DFT results

r²SCAN gives Zn₄B₆O₁₃ (110) in I-43m, cubic (terminated by a half layer of Zn over 3 O, from the bulk band edges) an electron affinity (EA) of 3.68 eV.

r²SCAN with HSE06 band edges gives oxygen on the nitrogen site in ordered Ga₀.₅Al₀.₅N in P3m1, trigonal (1b position, (x, y, z) = (1/3, 2/3, 0.87), growth chemical potentials giving the defect its lowest E_form) (remark: further charges may be stable) a defect formation energy E^f for a mid-gap Fermi level of 0.43 eV.